When TaCu (C2/m) (+2% biaxial strain in the (010) plane) is calculated with optB88-vdW, the N(E) within ~0.2 eV of EF is 0.688 states/eV per atom, the energy difference ΔE with respect to the unstrained lattice is 6.843 meV/atom and the ⟨σ∥⟩ (tension positive) is 3.584 GPa. We ran GGA-PBE on Te2MoO9 (P4/mmm) (at 7.5 GPa) and found that its N(E) within ~0.4 eV of EF is 0.149 states/eV per atom. We ran r²SCAN on TiTa2Nb3N6 (P3m1) and found that its atomic volume is 10.7 Å³/atom. We ran GGA-PBEsol on ZrTi5 (P-6m2) (uniaxial strain ε = +1% along [11-20]) and found that its N(E) within ~0.2 eV of EF is 1.029 states/eV per atom, its energy difference ΔE with respect to the unstrained lattice is 0.657 meV/atom and its axial stress under uniaxial loading (tensile positive) is 1.113 GPa.